{"formula": "hydroxylated monoclinic HfO2(-111) slab carrying 2.3 bridging and 2.3 terminal OH groups per square nanometer", "case": "band of the O-H stretch of hydrogen-bonded OH bonded to two Hf (the higher in wavenumber of 2 such; one mode per cell) at the reacting site after the step O-H* + Hf(OMe)4 → O-Hf(OMe)3* + MeOH, 1.3 nm² supercell", "xc": "r2SCAN+rVV10", "remark": "such values missed their lab check in r2SCAN+rVV10; the product may have lower forms", "harmonic frequency ω [1/cm]": 3475, "ω_harm (D in place of H) [1/cm]": 2531}
{"formula": "gaseous LuI3⁻", "case": "doublet, anion of: lutetium triiodide", "xc": "ωB97X-D3(BJ)", "mode 1 harmonic frequency (6 modes sorted low to high) [1/cm]": 29, "mode 2 harmonic frequency (6 modes sorted low to high) [1/cm]": 30, "mode 3 harmonic frequency (6 modes sorted low to high) [1/cm]": 32, "mode 4 harmonic frequency (6 modes sorted low to high) [1/cm]": 142, "mode 5 harmonic frequency (6 modes sorted low to high) [1/cm]": 180, "mode 6 harmonic frequency (6 modes sorted low to high) [1/cm]": 180}